We ran VASP (HSE06) on ⅔ H + ⅓ I on Si(111) at +2% strain and found that its ionisation potential I_p is 5.36 eV and its electron affinity is 4.33 eV.